Computed values

The band of the O-H stretch of hydrogen-bonded OH bonded to two Hf (one mode per cell) at the reacting site after the step O-H* + SiH3(NSi2H6) → O-SiH3* + disilazane on hydroxylated monoclinic HfO2(-111), with 2.3 terminal OH and 2.3 bridging OH per nm² (1.3 nm² cell) was studied in r2SCAN+rVV10 (remark: such values missed their lab check in r2SCAN+rVV10; the product may have lower forms; rough for a hydrogen-bonded group), where its Morse estimate of the anharmonic vibrational wave number equals 2956 cm-1.
The band of the O-H stretch of hydrogen-bonded OH bonded to Si (one mode per cell) at the reacting site after the step O-H* + O-HfBr3* → (O)2HfBr2* + HBr (earlier: HfBr4 binds at O-H and loses Br as HBr) on amorphous SiO2 with 4.1 OH per nm² (1.5 nm² cell) was studied in r2SCAN+rVV10 (remark: such values missed their lab check in r2SCAN+rVV10; one small patch, and a learned potential made the glass; the product may have lower forms; rough for a hydrogen-bonded group), where its Morse estimate of the anharmonic vibrational wave number equals 3342 cm-1.
Within r2SCAN+rVV10, the band of the antisymmetric N-H stretch of weakly hydrogen-bonded NH2 bonded to Si (one mode per cell) at the reacting site after the step N-H* + N-Hf(NH2)3* → (N)2Hf(NH2)2* + NH3 (earlier: HfCl4 binds at N-H and loses Cl as HCl, then NH3 replaces the grafted group's Cl with NH2, releasing HCl (three times)) on β-Si₃N₄(0001) with surface densities of 6.0 nm⁻² for NH₂ and 6.0 nm⁻² for NH (computational cell 1.5 nm² in area) (remark: such values missed their lab check in r2SCAN+rVV10; the product may have lower forms; rough for a hydrogen-bonded group) is found to have a Morse estimate of the anharmonic vibrational wave number of 3457 cm-1.
Within r2SCAN+rVV10, the band of the S-H stretch of weakly hydrogen-bonded SH bonded to Ge (one mode per cell) at the reacting site after the step S-H* + MoO2Cl2 → S-MoO2Cl* + HCl on Ge(100)-(2×1) with 0.5 ML SH and 0.5 ML H (one of each on every dimer, SH all on one side of the row) (computational cell 1.3 nm² in area) (remark: the product may have lower forms; rough for a hydrogen-bonded group) is found to have a Morse estimate of the anharmonic vibrational wave number of 2487 cm-1.